crystal	case	theory	remark	bond length of the newly formed C–Zr bond in the product state [Å]
fluorinated monoclinic ZrO2(-111) surface at a F coverage of 18.0 nm⁻²	ligand transfer F* + Al(C2H5)3 → C2H5* + AlF(C2H5)2, which hands C2H5 to a top Zr atom (originally bonded to 5 F and 3 O), surface unit cell of 1.33 nm²	r2SCAN+rVV10	the starting site has a lower form; the surface is metastable, as it has a lower form	2.21